First-principles data

1T-Li2NiO2 (0001) surface, 14.8 Å thick
functional: WC
ionization potential: 2.3 eV

In2STe2 (100) surface (Imm2, orthorhombic), 8.7 Å thick
functional: HSE06
mean nearest-neighbor separation: 2.540 angstrom
height difference between the highest and lowest nuclei in the film: 7.888 angstrom
shortest interatomic distance d_min: 2.392 angstrom

Ca2IrO6Rh (C2/m, monoclinic)
functional: rSCAN
electronic DOS in a window of about ±0.4 eV centered on the Fermi energy: 0.558 states/eV per atom
maximum local spin moment: 0.000 Bohr magnetons

Cu2GeHgS3Se (Cm, monoclinic)
functional: MACE-MPA-0 (machine-learned potential)
volume: 21 Å^3/atom